Calculated properties

Compound, Space group, System, Method, Remark, Result
non-crystalline SiO₂ carrying 4.1 OH per nm² of surface, -, "surface O atom (bonded to Si, and to Si of the adsorbate; 0.4 Å below the adsorbate-free surface's top heavy atom) beside the adsorbed product of the step O-H* + SiHCl3 → O-SiHCl2* + HCl, θ = 0.69 nm⁻²", r2SCAN+rVV10, "one small patch, and a learned potential made the glass; the surface is metastable, as it has a lower form; the product may have lower forms", bond length O-Si 1.62 Å; bond length O-Si (to the adsorbate) 1.60 Å
amorphous indium gallium oxide with an atomic In:Ga ratio of 3:1, -, "O atom (bonded to 1 In and 2 Ga at 1.82 to 2.15 Å) (the lower in coupling of 2 such), melt-quench model no. 4, without defects", LAK on r2SCAN geometries, such values missed their lab check; a learned potential made the glass, quadrupole coupling C_Q of ¹⁷O -5.13 MHz
bixbyite In₂O₃, -, "S_O defect, spin magnetic moments of 0 and 1 μB in charge states +6 and +5, respectively", DFT (r2SCAN), it has rearranged away from the named sites; the same atoms are lower as another defect; one charge is never the lowest (negative U); an unsure charge correction; this method missed its lab check, transition level above valence band (+6/+5) 0.45 eV; transition level below conduction band (+6/+5) 1.22 eV
cubic Ta, Im3̄m, Mn_Ta defect, DFT (PBEsol), it's magnetic in only some functionals, local magnetic moment of the Mn defect atom along the cell's 0.00 μB
gas-phase ion-pair formation e⁻ + Ni(OMe)2 → Ni(OMe)⁻ + OCH3⁺ (rearranged) + e⁻, -, -, r2SCAN-D4//ωB97X-D3(BJ), not checked against measurements; a ground state's spin is unsure, thermochemical threshold energy at 0 K 10.04 eV
a-InGaZnO₄ cooled at a rate of 270 × 10¹² K/s, -, "O atom (bonded to 1 In, 1 Ga and 1 Zn; 2.64 Å from the defect) at an O vacancy holding one H (charge +1; as H on metal; the missing O was bonded to 2 In, 1 Ga and 1 Zn; nearest metals Ga at 1.8 Å, In at 2.2 Å, In at 2.3 Å, Zn at 2.4 Å and In at 3.6 Å)", DFT (r2SCAN), "not checked against measurements; a learned potential made the glass; without the cell's charged background, about 0.2 eV higher per unit of positive charge; with the core hole its sign may differ", initial-state O 1s binding-energy shift (relative to its element's mean in the defect-free film) 0.29 eV; initial-state O 1s binding-energy shift (relative to the same atom without the defect) 0.38 eV
hexagonal AlB₂, P6/mmm, -, r2SCAN + Boltzmann transport with electron-phonon scattering, this method missed its lab check, "phonon-limited resistivity at 295 K (along a) 4.08 μΩ cm; phonon-limited resistivity at 295 K (along c) 3.44 μΩ cm; phonon-limited resistivity at 295 K (from the conductivity's mean over directions) 3.84 μΩ cm; electron mean free path at 295 K, as ρλ over the phonon-limited resistivity 24.7 nm"
isolated bismuth atom on a free-standing hexagonal BN monolayer with a divacancy, -, transition state for permeation through the layer, r2SCAN+rVV10, -, distance from the sheet's mid-plane 0.00 Å; Bader charge of Bi 0.83 e; Hirshfeld moment of Bi 0.46 μB; net spin moment 1 μB; shortest Bi-N distance 2.13 Å; shortest Bi-B distance 2.17 Å
isolated neutral Ca–Rb atom pair, -, "lowest-lying state found, central collision (b = 0), energy in the centre-of-mass frame", scalar-relativistic LDA, not checked against measurements, distance of closest approach (at 1000 eV) 0.549 Å; distance of closest approach (at 3000 eV) 0.3783 Å
"a Si dangling bond (backed by one Ge, one O and one Si) near the interface of HfO2/SiO2 on Si0.75Ge0.25(001) strained to Si", -, "0.6 Å into the Si0.75Ge0.25 from interface 1, the upper (001) face of Si0.75Ge0.25 against SiO2, total charge 0, reaction: Si-H → bare Si + H in a nearby bond", r2SCAN + transition-state theory with a kT/h prefactor, one path at one site in one model; the same calculation in HSE06 missed its lab check, log10 of the zero-point-corrected forward rate per second (at 125 °C) -25.6; log10 of the zero-point-corrected forward rate per second (at 400 °C) -9.6; log10 of the zero-point-corrected reverse rate per second (at 125 °C) 3.2; log10 of the zero-point-corrected reverse rate per second (at 400 °C) 7.4
amorphous In-Ga-Zn-O (In:Ga:Zn = 3:1:2), -, "In atom (neighbours O at 2.03, 2.10, 2.11 and 2.13 Å; nearest metal Zn at 2.99 Å; 2.29 Å from the defect) at an O vacancy (charge +1; the missing O was bonded to 3 In; nearest metals In at 2.1 Å, In at 2.3 Å, In at 3.0 Å, Zn at 3.4 Å and Zn at 3.4 Å)", DFT (r2SCAN), a learned potential made the glass; it may ionize in a larger cell; this form is never the stable one in HSE06, net s spin on the atom (in its PAW sphere) 0.015 electrons; net p spin on the atom (in its PAW sphere) 0.007 electrons; net d spin on the atom (in its PAW sphere) 0.005 electrons
3C-CSi, -, "Li_Si defect, chemical potentials referenced to the elemental phases", hybrid DFT (HSE06), not checked against measurements, formation energy with Fermi level at valence band top (charge -3) 11.11 eV
reaction Al(CH3)3* → Al(CH3)2* + CH3* on Al-terminated θ-CuAl2(001) precovered with 15.7 Al per nm², -, slab cell with a surface area of 1.46 nm², harmonic transition-state theory on optB88-vdW//rev-vdW-DF2, the same calculation in rev-vdW-DF2 missed its lab check on clean surfaces' barriers; the surface itself rearranges; an adsorbed state may be short-lived, log10 of the forward rate constant in s⁻¹ (200 °C) 12.6; log10 of the forward rate constant in s⁻¹ (300 °C) 12.7; log10 of the forward rate constant in s⁻¹ (400 °C) 12.7
SiH₂Cl₂ on the bare In₀.₅Ga₀.₅As(110) surface, -, "coverage 0.69 per nm², reacted: split into SiH2Cl (on As) and Cl (on Ga), 1 Si-Cl bond opened", RPBE-D3//r2SCAN+rVV10, the same calculation in r2SCAN+rVV10 missed its lab check; the alloy is an ordered stand-in; other products may be lower, reactive adsorption energy from the gas (negative if exothermic) -1.08 eV
polar orthorhombic (Pca21) ZrO2 with Sc on 12.5% of the cation sites and F on 6.25% of the anion sites, -, "stress-free, one quasi-random Zr28Sc4O60F4 cell", r2SCAN+rVV10, not checked against measurements, Hill bulk modulus 204 GPa; Hill shear modulus 104 GPa
amorphous In-Ga-Zn-O (In:Ga:Zn = 5:1:3), -, "In atom (bonded to 5 O at 2.10 to 2.17 Å), melt-quench model no. 4, without defects", r2SCAN with semicore states, "such values missed their lab check, which had only other elements; a learned potential made the glass", quadrupole coupling C_Q of ¹¹⁵In 262 MHz
BHOH* dissociation into BH* and OH* on Mo(110), -, -, optB88-vdW//rev-vdW-DF2, the same calculation in rev-vdW-DF2 missed its lab check, activation barrier from the adsorbed reactant 0.91 eV
yttrium-doped wurtzite GaN (33.3% of cation sites), -, "(0001) epitaxial film, biaxial strain of -3%, alloy modelled by one Ga₃₂Y₁₆N₄₈ SQS, spatially uniform P reversal passing through hexagonal BN-like layers", r2SCAN+rVV10, -, spontaneous polarization (half the charge switched along c) 122.1 μC/cm²; mean travel of the anions relative to the cations 1.355 Å; effective charge of an anion over its travel -2.89 e
uncovered (111) face of platinum, -, "surface Pt atom (bonded to 9 Pt, and to C of the adsorbate; 0.1 Å above the adsorbate-free surface's top heavy atom; one of 5 alike) beside the adsorbed product of the step Mo(CO)6 → Mo(CO)5* + CO*, θ = 0.94 nm⁻²", PBEsol ΔSCF on r2SCAN+rVV10 geometries, "its lab check passed, but had no case like this; the program warned about the relaxation's electronic state; the product may have lower forms", "core-level Pt 4f7/2 binding energy (from the Fermi level, calibrated to one measured line) 71.13 eV; core-level Pt 4f7/2 binding-energy shift (relative to the substrate's own line) 0.07 eV"
vacuum-separated Hf₀.₅Zr₀.₅O₂ (112) slab containing 8 cation planes and constructed from the tetragonal structure (space group P42/nmc), -, "indexed on a 3.6 × 3.6 × 5.2 Å cell, Hf and Zr in alternate planes, with 1 × (3 O replaced by 2 N) on each face per 37 Å² cell", r2SCAN on r2SCAN+rVV10 geometries, not checked against measurements; it may have no barrier to the lower form; only metastable, "surface energy (mean of both faces, relative to the crystal and free NH3 and H2O at 0 K) 3.62 J/m2; energy relative to the bulk monoclinic (P21/c) phase and free NH3 and H2O at 0 K 1151.3 meV per cation; magnitude of the difference between its faces' vacuum levels 0.08 eV"
a free-standing (001) film of 4 cation layers cut from tetragonal (P42/nmc) HfO2, -, "indexed on a 3.6 × 3.6 × 5.2 Å cell, in-plane lattice relaxed, with areas as cut, bare", PBEsol on r2SCAN+rVV10 geometries, "not checked against measurements; the film left that phase as it relaxed, and what it became depends on the search", "excess energy per surface area (mean of both faces, relative to the crystal) 0.886 J/m²; energy relative to the bulk monoclinic (P21/c) phase 486.4 meV per cation; magnitude of the difference between its faces' vacuum levels 0.00 eV"
interstitially incorporated Ru in amorphous Ta₂O₅, -, "net charge +4, Fermi energy at midgap, cell average over ground-state sites", r2SCAN+rVV10 on r2SCAN geometries, not checked against measurements; a learned potential made the glass, solution energy (against bulk Ru) 1.33 eV; solution energy (against a free Ru atom) -5.34 eV
the gas-phase reaction W(NMe2)6 → WH(NMe2)5 + MeN=CH2, -, -, ωB97M(2)//PBE0-D3(BJ), not checked against measurements, reaction enthalpy at 298 K 183.2 kJ/mol
O on Se's site in free-standing monolayer 1T-SnSe2, -, -, r2SCAN+rVV10, -, most stable charge with Fermi level in mid gap 0.00 e